scalar-relativistic r2SCAN gives a neutral V atom interacting with a neutral Co atom in vacuum (best candidate found for the electronic ground state) a highest occupied orbital energy (1.8 Å apart) of -3.40 eV. rev-vdW-DF2 gives *Al(CH₃)Br → *Al(CH₃) + *Br on Al₃Ta(110) (Al-terminated) (remark: this method puts whole depositions too far uphill) a reaction energy (each species adsorbed separately) of 0.41 eV. PBE0-D3(BJ)/SMD//B3LYP-D4 gives the aqueous reaction H3PO4 + H4O4Si2 (SMILES O[Si]1(O)O[SiH2]O1) → Si(OH)2(OSiH2OH)(OP(O)(OH)2) (1 M undissociated species in pure water, implicit solvent only) (remark: checked against only a few measurements) a Gibbs energy of reaction at 25 °C of -84.9 kJ/mol. BEEF-vdW on rescaled rev-vdW-DF2 geometries gives Al substituting for one Ni atom at a depth of 0.1 Å in Ni/Si-terminated NiSi(010) (crystal axes b, a, c in order of increasing length) (remark: the same calculation in rev-vdW-DF2 missed its lab check on pure metals) a substitution energy (Al taken from solid Al, Ni returned to ferromagnetic solid Ni) of 0.49 eV and a segregation energy (from the like site 5.0 Å deep, negative if this site is favored) of -1.38 eV. r2SCAN ΔSCF on HSE06+D3(BJ) geometries gives an O atom (bonded to 3 Hf at 2.03 to 2.10 Å; 6.3 Å into the amorphous HfO2 from the interface) in a stack of a-HfO₂ on monolayer MoS₂ (remark: atoms' shifts narrowly missed their lab check; one small model of the interface) a core-level O 1s binding-energy shift (relative to the mean line inside the amorphous HfO2) of -0.01 eV. LAK on r2SCAN geometries gives an O atom (bonded to 2 In and 2 Ga; 1.99 Å from the defect) at an O vacancy holding two H (charge +2; as one H on metal and a hydroxyl; the missing O was bonded to 3 Ga; nearest metals Ga at 1.6 Å, Ga at 2.1 Å, Ga at 2.7 Å, Ga at 2.9 Å and In at 3.4 Å) in amorphous phase of InGaZnO₄ (3 K/ps quench) (remark: such values missed their lab check; a learned potential made the glass; includes a lasting rearrangement of the glass) a quadrupole coupling C_Q of ¹⁷O of -1.96 MHz. r2SCAN+rVV10//rev-vdW-DF2 predicts that PtF(ads) on PtSi(011) (b < a < c setting) with outermost Si layer (remark: the same calculation in rev-vdW-DF2 missed its lab check; some starts fell apart, so it may be short-lived) has a formation energy (against Pt(s), HF(g) and H2(g)) of 0.22 eV. ωB97M-V//r2SCAN+rVV10 predicts that the reaction GaCl3(g) + H* → GaCl2* + HCl(g) (exchange with a surface group; the two bonds swap partners) at a surface Si atom on hydrogen-passivated silicon (001) surface with 2×1 periodicity (surface cell area 2.36 nm²) (remark: not checked against measurements) has an activation barrier (from the adsorbed state) of 1.49 eV, a transition-state energy (relative to the separated reactants) of 0.82 eV, a reverse barrier (from the adsorbed products) of 1.00 eV and an overall barrier (largest rise from any state to a later one, desorption included) of 1.49 eV. CCSD(T)//ωB97X-D3(BJ) predicts that the reaction SbFBr₂(g) + e⁻ → SbFBr⁺(g) + Br⁻(g) + e⁻ (remark: not checked against measurements) has a thermochemical threshold energy at 0 K of 7.88 eV. GGA-PBEsol predicts that antipolar orthorhombic (Pbca) ZrO2 with Ce on 6.25% of the cation sites (clamped to the polar phase's (111) plane at -2% biaxial strain, in its own lowest orientation, one quasi-random Zr30Ce2O64 cell) (remark: not checked against measurements) has an energy relative to the polar Pca21 film of -8.7 meV per formula unit. HSE06 on r2SCAN+rVV10 geometries predicts that polar orthorhombic HfO₂ with both Si substitution (3.12% of cation sites) and uncompensated O-site vacancies (3.12% of O sites) (zero stress, single Hf₃₁SiO₆₂ SQS, homogeneous polarization switching via Pbcm, O ions crossing the cation planes) has a theoretical band gap (at the transition state) of 2.1 eV. RPBE//r2SCAN+rVV10 predicts that the reaction SiHCl* → SiCl* + H* (decomposition of an adsorbed fragment; the group's H moves to a surface Ge atom that is bonded to its site) bridging neighbouring atoms of two dimers in one row (Ge and Ge) on otherwise clean silicon (001)-(2×1) surface whose top atomic layer is germanium (surface cell area 2.36 nm²) (remark: not checked against measurements; a state with two lone dangling bonds may have a lower, spin-polarized form; the initial surface has a lower form) has a reaction energy of -0.18 eV. r2SCAN+rVV10 predicts that a short-circuited CoSi₂(111)/Hf₀.₅Zr₀.₅O₂(111)/CoSi₂(111) capacitor with a ferroelectric Pca2_1 film and Si-terminated electrodes (cation-ordered alloy, 6 cation planes thick, fluorite-structured CoSi₂ coherently strained to the film, sharp interfaces, no domain walls, polarization with respect to cubic fluorite) (remark: not checked against measurements) has an out-of-plane polarization in the film's middle as a share of the bulk's of 102 %. ωB97M-V without VV10//ωB97X-D3(BJ) predicts that gaseous SiMe(OEt)2 (name: diethoxo(methyl)silicon) has a dipole moment of 1.51 D. r2SCAN+rVV10 gives a Si atom (bonded to C and 3 Cl) of intact adsorbed SiMeCl3 on bare RuAl(110) (coverage 1.00 per nm²) (remark: at best metastable, as a reacted form is lower) a bond length Si-C of 1.83 Å, a shortest bond length Si-Cl of 2.04 Å, a longest bond length Si-Cl of 2.07 Å and a height above the adsorbate-free surface's top heavy atom of 3.7 Å. r²SCAN predicts that the point defect Ni_In in cubic indium(III) oxide (lowest-energy structure taken separately for each charge) (remark: not checked against measurements) has a transition level above valence band (0/-1) of 1.30 eV, a pressure coefficient of the transition level's height above the valence band (0/-1) of 26 meV/GPa and a pressure coefficient of the transition level's depth below the conduction band (0/-1) of 8 meV/GPa. rev-vdW-DF2 gives Rh(acac)(CO) adsorbed on Si-terminated MnP-type RhSi(011) (axes b < a < c) (acac: acetylacetonate) a net Bader charge on the adsorbate of -1.02 e, a work function change on adsorption (one adsorbate per 1.58 nm²) of -0.54 eV and a highest harmonic wavenumber of the adsorbate of 3110 cm-1. transition-state theory on ωB97M-V//r2SCAN+rVV10 predicts that HfCl4 adsorbed on a full inhibitor layer of dichlorodimethylsilane (bound by SiMe2Cl2 + H* → SiC2H6Cl* + HCl; 2.6 per nm²), less one molecule per cell, on a-Si₃N₄ with 4.3 NH₂/nm² and 4.3 NH/nm² (A = 1.16 nm², P = 10 Pa) (remark: not checked against measurements; one patch of a glass that a learned potential made; the slab has a lower form; with estimated vibrations) has a log10 of the equilibrium fractional coverage by the intact molecule, ignoring reactions (250 °C) of 0.0. transition-state theory on r2SCAN+rVV10 predicts that the reaction Mo(MeCp)(CO)2(NO) → O* + C8H7MoNO2* (Mo(MeCp)(CO)2(NO) = dicarbonyl(methylcyclopentadienyl)(nitrosyl)molybdenum) on bare C54-TiSi₂(001) slab (A = 1.57 nm², P = 10 Pa) (remark: this method missed its lab check on sticking probabilities; other bonds change too; the slab has a lower form) has a log10 of the reverse rate constant in s⁻¹ (250 °C) of -14.5 and a log10 of the reaction probability per collision (250 °C) of 0.0. r2SCAN ΔSCF on HSE06 geometries gives the mean line of the regular Ga atoms inside the GaAs in a stack of coherent epitaxial film of In₀.₅Ga₀.₅P on the (001) surface of GaAs (remark: one small model of the interface; the alloy is an ordered stand-in) a difference of the Ga 2p binding energy from that of gaseous GaCl3 (the solid's counted from the valence band maximum of GaAs, and the gas's from the vacuum level) of -9.43 eV. RPBE//rev-vdW-DF2 predicts that breakdown of CHOH already adsorbed on Al/Sc-terminated Al₃Sc(111) into CH* and OH* has an activation barrier from the adsorbed reactant of 0.41 eV. r2SCAN-D4//ωB97X-D3(BJ) gives the gas-phase ion-pair formation e⁻ + SiMe3(O2CH) → SiMe3⁺ + O2CH⁻ + e⁻ (remark: not checked against measurements) a thermochemical threshold energy at 0 K of 8.03 eV. ωB97X-D3(BJ) gives the gas-phase reaction WCl5 + B(OH)(OSiH3)2 → W(OB(OSiH3)2)Cl4 + HCl (second reactant: a molecular model of boron's hydroxyl; surface modeled: silica) a W-Cl distance (reacting bond in the first reactant) of 2.30 Å, a W-Cl Mayer bond order (reacting bond in the first reactant) of 1.10, a Hirshfeld charge on the W in the first reactant of 0.51 e, a H-O distance (reacting bond in the second reactant) of 0.96 Å and a H-O Mayer bond order (reacting bond in the second reactant) of 0.91. GGA-PBEsol predicts that a single Co adatom at an A step (with a square microfacet) of Cu(111) has an energy at the step's foot relative to the terrace of -0.875 eV.